Calculated properties

(101) surface of α-cristobalite SiO₂ with 4.9 Q³ silanols per nm², reaction O-TaCl2(OH)2* + H2O → O-TaCl(OH)3* + HCl (co-reactant's ligand exchange; following O-H* + TaCl5 → O-TaCl4* + HCl and then O-TaCl4* + H2O → O-TaCl3(OH)* + HCl and then O-TaCl3(OH)* + H2O → O-TaCl2(OH)2* + HCl; the grafted Ta is bonded to one O and one OH of the surface), 1.63 nm² cell | HSE06-D3(BJ)//r2SCAN+rVV10 | calculated E_gap (thin slab, incl. surface states, before reaction): 5.36 eV | energy of the slab's highest occupied state with respect to vacuum prior to reaction: -8.53 eV | lowest unoccupied energy level of the starting slab with respect to vacuum: -3.17 eV | calculated HOMO–LUMO gap of the thin slab after reaction (including surface states, any gaseous by-product removed): 5.73 eV | highest occupied orbital energy E_HOMO of the reacted slab (vacuum level at zero, any gaseous product desorbed): -8.33 eV | lowest unoccupied orbital energy of the slab on the vacuum scale after the step, once any gaseous product has left: -2.60 eV
Ge(111) with a monolayer of H (one on each outermost Ge atom), etch step (*Ge)GeH2F → *GeF + GeH2(g) (GeH2 leaving), 1.25 nm² cell | HSE06-D3(BJ)//r2SCAN+rVV10 (remark: its k-points omit Γ, so the gap may be too wide; the saddle covers only part of the step) | calculated thin-slab energy gap at the reaction saddle point, taking surface states into account: 1.78 eV